Simulation summary

According to PBEsol, TaTiCo4Al4 (space group Cmmm) has a mixing energy relative to TiCo2Al2 and TaCo2Al2 in the I4/mmm structure of -6.993 meV per atom, a ν (Hill average) of 0.294, a polycrystalline longitudinal sound velocity of 6.123 km s⁻¹, a polycrystalline shear wave velocity of 3.307 km s⁻¹ and a Debye temperature from elastic constants of 466.3 K.